DFT results

Formula & System & Functional & Remark & Result \\
\hline
fragmentation of surface-bound AlCp(CH$_3$CH(CH$_2$)CH$_3$)2 into Al(CH$_3$CH(CH$_2$)CH$_3$)2 and cyclopentadienyl adsorbates on the aluminum/ruthenium-terminated (110) facet of RuAl & - & harmonic transition-state theory on r2SCAN+rVV10//rev-vdW-DF2 & the same calculation in rev-vdW-DF2 missed its lab check on barriers; the slab's lower magnetic state isn't used & log10 of the reverse rate constant in s⁻¹ at 300 °C, per site at unit coverages 6.4; log10 of the reactive sticking probability at 300 °C 0.0 \\
N$_2$O* → NO* + N* on Ru(0001) with 3.1 nm⁻² of preadsorbed N,N'-dimethylacetamidinate & 1.59 nm² cell, Me-amd: N,N'-dimethylacetamidinate & harmonic transition-state theory on rev-vdW-DF2 & this method missed its lab check on clean surfaces' barriers; the layer rearranges into a higher form than its reference, and a lower one may exist & log10 of the reverse rate constant in s⁻¹ at 300 °C, per site at unit coverages -8.3 \\
Al(N(CH$_3$)$_2$)2(EtCp)* → Al(N(CH$_3$)$_2$)2* + EtCp* on the Al-terminated (100) surface of NiAl & - & harmonic transition-state theory on RPBE//rev-vdW-DF2 & the barrier may be far too high, as the path may not begin at the reactant's lowest pose; an earlier saddle may be higher; no saddle was found on the path & log10 of the reverse rate constant in s⁻¹ at 300 °C, per site at unit coverages 3.4; log10 of the reactive sticking probability at 300 °C 0.0 \\
the reaction N2O* → N2* + O* on Ir(111) precovered with 1.9 (EtCp) per nm² & 1.61 nm² cell & harmonic transition-state theory on RPBE//rev-vdW-DF2 & no saddle was found on the path & log10 of the reverse rate constant in s⁻¹ at 300 °C, per site at unit coverages -3.8; log10 of the unblocked reaction probability per gas-surface encounter at 300 °C (no blocking by the layer) -6.4 \\
reaction Rh(C2H4)2(Cp)* → Rh(cyclo[CCHCHCHCH])(C2H4)2* + H* on Rh(111) & - & harmonic transition-state theory on optB88-vdW//rev-vdW-DF2 & the same calculation in rev-vdW-DF2 missed its lab check on barriers; an adsorbate's ring lies on the surface, and has nearly left its metal & log10 of the reverse rate constant in s⁻¹ at 300 °C, per site at unit coverages -6.3 \\
Al(CH$_3$)$_3$* → Al(CH$_3$)$_2$* + CH$_3$* on I-precovered, Al-terminated Al$_3$Ta(110) (5.7 I/nm²) & in-plane cell area 1.4 nm² & harmonic transition-state theory on RPBE//rev-vdW-DF2 & an adsorbed state may be short-lived; the layer rearranges into a higher form than its reference, and a lower one may exist; only an estimate, as no saddle converged & log10 of the reverse rate constant in s⁻¹ at 300 °C, per site at unit coverages 7.4 \\
surface step MoF5* + SiI3* → MoF4* + SiFI3* at Si-terminated MoSi2(10-11) in its hexagonal phase & - & harmonic transition-state theory on rev-vdW-DF2 & this method missed its lab check on barriers; the surface itself rearranges; the path's real top is probably higher; only an estimate, as no saddle converged & log10 of the reverse rate constant in s⁻¹ at 300 °C, per site at unit coverages 1.8 \\
dissociation of adsorbed SiH$_2$I$_2$ into adsorbed SiH$_2$I and I on PF$_3$-precovered Ni/Si-terminated NiSi(111) (2.6 PF$_3$/nm²) & in-plane cell area 1.16 nm² & harmonic transition-state theory on optB88-vdW//rev-vdW-DF2 & the same calculation in rev-vdW-DF2 missed its lab check on clean surfaces' barriers; the layer rearranges into a higher form than its reference, and a lower one may exist & log10 of the reverse rate constant in s⁻¹ at 300 °C, per site at unit coverages -4.3 \\
the reaction Al(CH3)2ClI* → Al(CH3)2I* + Cl* on Al/Cu-terminated θ-CuAl2(101) & - & harmonic transition-state theory on r2SCAN+rVV10//rev-vdW-DF2 & the same calculation in rev-vdW-DF2 missed its lab check on barriers; an adsorbate has partly split & log10 of the reverse rate constant in s⁻¹ at 300 °C, per site at unit coverages 7.2 \\
the reaction SiH4* → SiH3* + H* on Si-terminated tetragonal WSi2(112) precovered with 7.2 Si per nm² & 1.24 nm² cell & harmonic transition-state theory on RPBE//rev-vdW-DF2 & the surface itself rearranges; an adsorbed state may be short-lived & log10 of the reverse rate constant in s⁻¹ at 300 °C, per site at unit coverages -2.0 \\
N(CH$_3$)$_2$* → CH$_3$NCH$_2$* + H* on N-precovered, Si-terminated NbSi$_2$(10$\bar{1}$2) (5.9 N/nm²) & in-plane cell area 1.53 nm² & harmonic transition-state theory on r2SCAN+rVV10//rev-vdW-DF2 & the same calculation in rev-vdW-DF2 missed its lab check on clean surfaces' barriers; the surface itself rearranges; the layer rearranges into a lower form than its reference; the layer has a lower arrangement that the search missed; the barrier may be too low, as DFT didn't follow the whole path & log10 of the reverse rate constant in s⁻¹ at 300 °C, per site at unit coverages -0.1 \\
Ti(CH$_3$C(CH$_3$)O)* → Ti* + CH$_3$C(CH$_3$)O* over the Si/Ti-terminated Ti$_5$Si$_3$ (0001) surface & - & harmonic transition-state theory on RPBE//rev-vdW-DF2 & the program warned about an electronic state & log10 of the reverse rate constant in s⁻¹ at 300 °C, per site at unit coverages 5.8 \\
reaction Hf(CH3)2Cp2* → Hf(cyclo[CCHCHCHCH])(CH3)2(Cp)* + H* on Hf/N-terminated HfN(100) & - & harmonic transition-state theory on rev-vdW-DF2 & this method missed its lab check on barriers; the saddle has no imaginary mode on a rigid slab & log10 of the reverse rate constant in s⁻¹ at 300 °C, per site at unit coverages -8.3; log10 of the reactive sticking probability at 300 °C -1.8 \\
reaction Al(CH3)* → Al* + CH3* on Al-terminated Al3Ti(110) precovered with 10.7 C per nm² & in-plane cell area 1.4 nm² & harmonic transition-state theory on RPBE//rev-vdW-DF2 & the surface itself rearranges; the layer rearranges into a lower form than its reference; the layer has a lower arrangement that the search missed; the saddle has no imaginary mode on a rigid slab; may include a further rebuilding of the surface & log10 of the reverse rate constant in s⁻¹ at 300 °C, per site at unit coverages 6.4 \\
reaction Al(N(CH3)2)2(Cp)* → Al(N(CH3)2)2* + (Cp)* on Al/Cu-terminated η2-CuAl(001) (axes b < c < a) & - & harmonic transition-state theory on optB88-vdW//rev-vdW-DF2 & the same calculation in rev-vdW-DF2 missed its lab check on barriers; the barrier may be too low, as DFT didn't follow the whole path & log10 of the reverse rate constant in s⁻¹ at 300 °C, per site at unit coverages 3.2; log10 of the reactive sticking probability at 300 °C 0.0 \\
the reaction SiH2I2* → SiH2I* + I* on Co/Si-terminated CoSi(100) precovered with 3.4 CH2CHCH2 per nm² & 1.17 nm² cell & harmonic transition-state theory on r2SCAN+rVV10//rev-vdW-DF2 & the same calculation in rev-vdW-DF2 missed its lab check on clean surfaces' barriers; the layer rearranges into a higher form than its reference, and a lower one may exist; the barrier may be too high, as the path starts above the reactants' lowest state; the slab's lower magnetic state isn't used & log10 of the reverse rate constant in s⁻¹ at 300 °C, per site at unit coverages -3.0 \\
elementary step Mo(C$_6$H$_6$)$_2$* → Mo(C$_6$H$_6$)* + C$_6$H$_6$* on Mo(110) at an O precoverage of 11.4 nm⁻² & in-plane cell area 1.75 nm² & harmonic transition-state theory on RPBE//rev-vdW-DF2 & the layer rearranges into a higher form than its reference, and a lower one may exist; the layer has a lower arrangement that the search missed; the path may rise further; only an estimate, as no saddle converged & log10 of the reverse rate constant in s⁻¹ at 300 °C, per site at unit coverages 13.1 \\
the reaction MoP(PF3)4* → MoP(PF3)3* + PF3* on Mo/N-terminated β-Mo2N(001) & - & harmonic transition-state theory on rev-vdW-DF2 & this method missed its lab check on barriers; the barrier may be too low, as DFT didn't follow the whole path; an earlier saddle may be higher & log10 of the reverse rate constant in s⁻¹ at 300 °C, per site at unit coverages 0.6 \\
Si$_2$H$_6$* scission to SiH$_3$SiH$_2$* + H* on Si-terminated IrSi (011) (axis convention b < a < c) precovered by 5.1 F nm⁻² & in-plane cell area 1.57 nm² & harmonic transition-state theory on rev-vdW-DF2 & this method missed its lab check on clean surfaces' barriers; a bond is so stretched that an adsorbate may be little more than its pieces & log10 of the reverse rate constant in s⁻¹ at 300 °C, per site at unit coverages -3.3 \\
transfer of one hydrogen atom from AlH(CH$_3$)$_2$* to the surface, leaving Al(CH$_3$)$_2$*, on Al/Co-terminated CoAl(110) at an initial coverage of 14.3 Al* per nm² & in-plane cell area 0.91 nm² & harmonic transition-state theory on optB88-vdW//rev-vdW-DF2 & the same calculation in rev-vdW-DF2 missed its lab check on clean surfaces' barriers; an adsorbed state may be short-lived & log10 of the reverse rate constant in s⁻¹ at 300 °C, per site at unit coverages 12.1 \\
reaction Ni(iPr-dad)* → Ni* + iPr-dad* on Al-terminated Ni2Al3(10-11) & iPr-dad: 1,4-diisopropyl-1,4-diazabutadiene & harmonic transition-state theory on RPBE//rev-vdW-DF2 & the surface itself rearranges; the barrier may be far too high, as the top wasn't joined to the reactant; no saddle, as the path falls straight to the products & log10 of the reverse rate constant in s⁻¹ at 300 °C, per site at unit coverages 7.6 \\
the reaction CHCHCCCH* → C2H2* + CHCC* on Co/Si-terminated CoSi2(110) & - & harmonic transition-state theory on r2SCAN+rVV10//rev-vdW-DF2 & the same calculation in rev-vdW-DF2 missed its lab check on barriers & log10 of the reverse rate constant in s⁻¹ at 300 °C, per site at unit coverages -0.7 \\
reaction RhF5* → RhF4* + F* on Si-terminated MnP-type RhSi(011) (axes b < a < c) precovered with 7.6 F per nm² & in-plane cell area 1.58 nm² & harmonic transition-state theory on rev-vdW-DF2 & this method missed its lab check on clean surfaces' barriers; the surface itself rearranges; an adsorbed state may be short-lived; the layer rearranges into a higher form than its reference, and a lower one may exist; the search may have missed a lower arrangement of the layer & log10 of the reverse rate constant in s⁻¹ at 300 °C, per site at unit coverages -16.5 \\
surface reaction SiFI3* → SiI3* + F* over ZrSi2(021), Si-terminated, axes c < a < b & - & harmonic transition-state theory on RPBE//rev-vdW-DF2 & the path may rise further; only an estimate, as no saddle converged; further bonds break past the saddle & log10 of the reverse rate constant in s⁻¹ at 300 °C, per site at unit coverages 6.7; log10 of the reactive sticking probability at 300 °C -7.5 \\